First-principles data

At the HSE06 level, conduction electrons in ErAgSi (P-62m, No. 189) shows a Seebeck coefficient at 900 K (doping 1e+18 per cm³) of -13 μV/K, a Seebeck coefficient at 900 K (doping 1e+19 per cm³) of -14 μV/K, a Seebeck coefficient at 900 K (doping 1e+20 per cm³) of -20 μV/K and a Seebeck coefficient at 900 K (doping 1e+21 per cm³) of -38 μV/K.

According to r2SCAN+rVV10, HfS2 (R-3m, No. 166) has a mean phonon frequency (Hf) of 111 cm-1 and a mean phonon frequency (S) of 264 cm-1.